According to DFT (r2SCAN), BaLaCr2O8 [C2] has an average on-site plus induced spin moment μ_s per Cr of 0.50 Bohr magnetons. According to DFT (r2SCAN), Cr3MnAl2 [P4mm] has an average on-site plus induced spin moment μ_s per Mn of 3.22 Bohr magnetons. According to r2SCAN+U+rVV10, K3Tl3VBr8 [R-3m] has an average on-site plus induced spin moment μ_s per V of 3 Bohr magnetons. According to r2SCAN+U+rVV10, C4H6NiO6 [P2_1/c] has an average on-site plus induced spin moment μ_s per Ni of 2 Bohr magnetons. At the DFT (r2SCAN) level, CsFeS2 [Immm] shows an average on-site plus induced spin moment μ_s per Fe of 4.12 Bohr magnetons. At the r2SCAN+U level, EuIrGe2 [Cmcm] shows an average on-site plus induced spin moment μ_s per Eu of 7.06 Bohr magnetons. At the DFT (r2SCAN) level, GdWO4Cl [C2/m] shows an average on-site plus induced spin moment μ_s per Gd of 7 Bohr magnetons. According to DFT (r2SCAN), Na2MnSn2S6 [C2/m] has an average on-site plus induced spin moment μ_s per Mn of 5 Bohr magnetons. According to r2SCAN+U, Sr2ScMoO6 [C2/m] has an average on-site plus induced spin moment μ_s per Mo of 1 Bohr magnetons. At the r2SCAN+U level, BaFe2O(BO3)2 [R32] shows an average on-site plus induced spin moment μ_s per Fe of 5 Bohr magnetons. According to DFT (r2SCAN), AgNiF2 [R-3m] has an average on-site plus induced spin moment μ_s per Ni of 1.96 Bohr magnetons. According to DFT (r2SCAN), VZn5 [Cmmm] has an average on-site plus induced spin moment μ_s per V of 1.88 Bohr magnetons. According to DFT (r2SCAN), Sr2InOsO6 [P2_1/c] has an average on-site plus induced spin moment μ_s per Os of 3 Bohr magnetons. At the r2SCAN+U level, NH4VBP2O8(OH) [P2_1/c] shows an average on-site plus induced spin moment μ_s per V of 2 Bohr magnetons. According to DFT (r2SCAN), Ca2AgIrO6 [P1] has an average on-site plus induced spin moment μ_s per Ag of 0.43 Bohr magnetons and an average on-site plus induced spin moment μ_s per Ir of 2.28 Bohr magnetons. According to r2SCAN+U, AgCuPO4 [I-4] has an average on-site plus induced spin moment μ_s per Cu of 1 Bohr magnetons.